First-principles data

When Ag2GeLaSi (I4mm) is calculated with SevenNet-l3i5 (machine-learned potential) (remark: without LO-TO splitting), the ω_max(Γ) is 327 cm^-1.
When CsF6KZr (P312) is calculated with r²SCAN+D3(BJ) (remark: without LO-TO splitting), the ω_max(Γ) is 570 cm^-1.
We ran HSE06 on CrNiV4 (P4/mmm) (remark: without LO-TO splitting) and found that its ω_max(Γ) is 332 cm^-1.
We ran PET-OMat-S+D3(BJ) (machine-learned potential) on ordered BeS0.5Se0.5 (P-4m2) (P = 3 GPa) (remark: without LO-TO splitting) and found that its ω_max(Γ) is 661 cm^-1.
We ran WC on BiTi3 (Pm-3n) (remark: without LO-TO splitting) and found that its ω_max(Γ) is 291 cm^-1.
We ran PBEsol on CuNa2O2Tl (I4mm) (remark: without LO-TO splitting) and found that its ω_max(Γ) is 621 cm^-1.
We ran r2SCAN on ordered BaS0.5Se0.5 (R3m) (remark: without LO-TO splitting) and found that its ω_max(Γ) is 205 cm^-1.
When GaLu2 (I4/mmm) is calculated with PBEsol (remark: without LO-TO splitting), the ω_max(Γ) is 151 cm^-1.
When Al2TaC3 (P-3m1) (+2% biaxial strain in the (10-10) plane) is calculated with BEEF-vdW (remark: without LO-TO splitting), the ω_max(Γ) is 647 cm^-1.
We ran GFN1-xTB (tight binding) on PtS (P42/mmc) (remark: doubtful: it relaxed to a cell whose proportions differ from the given one's by over 8%; without LO-TO splitting) and found that its ω_max(Γ) is 371 cm^-1.
We ran HSE06 on Mg5S3SeTe (Imm2) (remark: without LO-TO splitting) and found that its ω_max(Γ) is 382 cm^-1.
When α-IrV (-1.5% axial strain along [100] at fixed cross-section) is calculated with HSE06 (remark: without LO-TO splitting), the ω_max(Γ) is 407 cm^-1.
We ran MACE-MPA-0+D3(BJ) (machine-learned potential) on O6RuSrTe (P312) (uniaxial [0001] strain of -1.6%) (remark: without LO-TO splitting) and found that its ω_max(Γ) is 605 cm^-1.
We ran r²SCAN+D3(BJ) on 1T-SiTe2 (P-3m1) (uniaxial [11-20] strain of +2%) (remark: without LO-TO splitting) and found that its ω_max(Γ) is 328 cm^-1.
We ran rVV10 on Se2V (R-3m) (remark: without LO-TO splitting) and found that its ω_max(Γ) is 315 cm^-1.
We ran r2SCAN on ordered Cs0.5Rb0.5CdP (P4mm) (under biaxial strain of -1.6% in the (001) plane) (remark: without LO-TO splitting) and found that its ω_max(Γ) is 254 cm^-1.